Simulation summary

r2SCAN+rVV10 run on monoclinic Au4Pa3Zn2 in C2/m, No. 12 finished: total magnetic moment per atom = 0.0 μB per atom
DFT (r2SCAN) run on monoclinic CuDy2Pd in P2_1/m, No. 11 (remark: 4f moments left out) finished: total magnetic moment per atom = 0.0 μB per atom